With r2SCAN+rVV10, we obtain for AuPClF3 (space group Pnma, #62) a band gap pressure coefficient of -195 meV/GPa, a calculated slope of E_g versus the natural logarithm of volume of 2.98 eV, a calculated volume deformation potential of the minimum direct band gap of 2.61 eV and a bulk modulus under hydrostatic loading of 15.3 GPa.

Calculations on SrCaMnGaO5 (space group C2) with r2SCAN+U yield a band gap pressure coefficient of 11.5 meV/GPa, a calculated slope of E_g versus the natural logarithm of volume of -1.52 eV, a calculated volume deformation potential of the minimum direct band gap of -1.96 eV, a logarithmic volume derivative of the magnetic moment of 0.23 and a bulk modulus under hydrostatic loading of 132 GPa.